revPBE gives ScGaAl2N4 (space group #6) ((010) biaxial strain, ε∥ = +4.5%, ε⊥ = 0) an electron effective mass m* of 0.29 m_0.
PBE predicts that rock-salt GaN (space group #225) has a static k value of 73.0. In experiments on GaN (P63mc), the static permittivity is 9 (300 K).
PBEsol gives ordered Zr0.75Ti0.25O2 (space group #121) ((110) biaxial strain, ε∥ = +2%, ε⊥ = 0) (remark: doubtful) an E_strained − E_unstrained of 9.321 meV/atom.
PBEsol gives LiBSeTe (space group Pmm2) a D_calc of 4.628 g/cc, an average nearest-neighbor distance of 2.252 Å, a lattice parameter a of 3.529 Å, a length of lattice vector b of 3.681 Å, a c-axis length of 6.195 Å and an average Se-site bond length (2 nearest neighbors) of 2.135 Å.
LDA gives a 2D sheet of GeS (remark: doubtful: it relaxed to a cell whose proportions differ from the given one's by over 8%; without LO-TO splitting) a maximum zone-center phonon frequency (no LO-TO splitting) of 330 cm⁻¹.
PBE+U predicts that Rb2InNiF6 (space group Fm-3m) has a lattice parameter a of 8.722 Å.
HSE06@PBE gives Zn3SSe2 (space group #156) a calculated direct gap Eg,dir of 2.251 eV.
PBE predicts that Ti2Nb3CN4 (space group #71) has a N(E) within ~0.2 eV of EF of 0.437 states/eV per atom.
PBEsol gives AgS4Cl (space group #141) (remark: doubtful: the cell's symmetry or starting geometry may have kept it from a lower structure) a ΔHf of 0.28 eV atom⁻¹.
PBEsol gives TaHfCN (space group #156) (lattice parameters set to TaNbCN values) a N(E) within ~0.2 eV of EF of 0.629 states/eV per atom and a ⟨vF⟩ of 3.343 10⁵ m/s.
PBEsol gives AgMnSi (space group #216) a net magnetization of 1.33 μB/atom.
PBE predicts that rock-salt CdTe (space group #225) has a N(E) within ~0.2 eV of EF of 0.422 states/eV per atom and a ⟨vF⟩ of 5.301 10⁵ m/s.
CHGNet 0.3.0 (machine-learned potential) predicts that Ti4InAlO2 (space group #187) (biaxially strained by -0.8% in the (10-10) plane) has a volume per atom of 14.1 A^3/atom.
PBE+D3(BJ) gives WSeTe (space group #187) a ΔHf of -0.30 eV atom⁻¹.
rev-vdW-DF2 predicts that rock-salt TaC (space group #225) (uniaxial [111] strain of +2%) has a calculated band gap of 0.00 eV.
PBE gives TiGeSi (space group #43) a N(E) within ~0.2 eV of EF of 0.373 states/eV per atom.